Formula; Space group; Case; lab value; Theory; Result
KBaVO4; Pnma, orthorhombic; F_O center; -; the study of a defect in HSE06 (on r²SCAN's structures); "EA − E_VBM of the defect (HSE06) 5.26 eV; depth of the deepest CTL from the closest band edge (HSE06 hybrid functional) 2.19 eV; impurity donor depth below the bottom of the conduction band with the HSE06 hybrid functional 2.19 eV"
Cd7Te6S; R3m, rhombohedral; -; -; r2SCAN; net magnetization 0.0 μB/atom
Rh3Pd2Be3; P4/mmm, tetragonal; -; -; LDA; formation energy -0.4 eV per atom
SrPoO3; R-3, rhombohedral; -; -; HSE06; computed minimum vertical gap between the valence and conduction bands 4.08 eV
YZrRe2Os2; C2/m, monoclinic; -; -; r2SCAN; B0 241 GPa
PrUP2; P4/mmm, tetragonal; -; -; r2SCAN; "ρ 7.33 g/cm³; energy relative to the most stable decomposition products 40 meV/atom; DOS at the Fermi level 0.41 per eV per atom"
Ni2GeSi3; R-3m; (0001) surface; -; RPBE; RPBE Ead(CO) -0.07 eV
Ta2N3; C2/m, monoclinic; non-spin-polarized; -; r2SCAN; formation energy -1.2 eV per atom
Ni21InB20; Pm-3m; -; -; r2SCAN; "elastic shear modulus 103 GPa; Young's modulus of elasticity 268 GPa"
V16Cd8C11; R-3m; (0001) surface; -; r2SCAN; work function Φ 4.4 eV
MgHg4SeS4; I-4, tetragonal; -; -; r2SCAN; formation energy -0.5 eV per atom
Ni3Pt5; Cmmm, orthorhombic; -; -; r2SCAN; "ρ 17.38 g/cm³; energy relative to the most stable decomposition products 29 meV/atom; crystal binding energy relative to isolated atoms 5.39 eV per atom; DOS at the Fermi level 1.18 per eV per atom"
Zn2Hf5O12; P-1, triclinic; -; -; PBE0; net magnetization 0.0 μB/atom
Pt5Cu3P2; I4/mmm, tetragonal; -; -; r2SCAN; formation energy -0.2 eV per atom
mercury (Hg); R-3m, rhombohedral; (0001)-oriented surface; Hg (solid, R-3m): work function 4.46 eV (polycrystal, 173 K, photoemission); r2SCAN; work function Φ 4.3 eV
Rb4Sc15S21; Cm; -; -; r2SCAN; net magnetization 0.0 μB/atom
(201) Ni6RhZn3Ga2 surface; P1, triclinic; non-spin-polarized; -; r2SCAN; E_surf 1.7 J/m²
Sc4Hf3S12; C2/m, monoclinic; -; -; r²SCAN+D4; computed Eg 1.6 eV
(001) W4BeB4 surface; C2/m, monoclinic; -; -; r2SCAN; E_surf 2.9 J/m²
Zn2Ga3AlO8; R-3m; -; -; HSE06; "computed minimum vertical gap between the valence and conduction bands 4.84 eV; computed fundamental gap including spin–orbit effects 4.70 eV"
(10-2) Na2Tl5Ag3Mg2Hg2S14 surface; P2_1, monoclinic; -; -; r2SCAN; E_surf 0.2 J/m²
Tl2Pt2O7; Fd-3m, cubic; -; -; r2SCAN; formation energy -0.9 eV per atom
Tl8Al4Si2Te3Se11; P1, triclinic; -; -; r²SCAN+rVV10; net magnetization 0.0 μB/atom
ZnAlON; P3m1; -; -; r2SCAN; computed minimum vertical gap between the valence and conduction bands 2.84 eV
Rb2HfTe3; C2/m, monoclinic; -; -; r²SCAN+rVV10; net magnetization 0.0 μB/atom
(01-12) TiTa4N5 surface; R-3m, rhombohedral; -; -; r2SCAN; work function Φ 3.9 eV
Ti2NbC2; C2/c, monoclinic; -; -; r2SCAN; cell volume per atom 13 Å³/atom
lead dioxide (PbO2); Pnma, orthorhombic; -; PbO2 (P42/mnm): density 9.4 g/cm³ (298 K), cohesive energy 970.7 kJ/mol (standard enthalpy of atomisation at 298 K); r2SCAN; "ρ 9.00 g/cm³; energy relative to the most stable decomposition products 65 meV/atom; crystal binding energy relative to isolated atoms 3.73 eV per atom"
Na4Se2S; P42/mcm; -; -; r2SCAN; formation energy -1.0 eV per atom
(001) Cs2C14Te3 surface; P1, triclinic; -; -; r2SCAN; E_surf 0.0 J/m²
Nd7B8C8Te2SeS2; P1; -; -; r²SCAN+rVV10; cell volume per atom 15 Å³/atom
Mn2Al2Ge; P4/nmm, tetragonal; -; -; r2SCAN; B0 92 GPa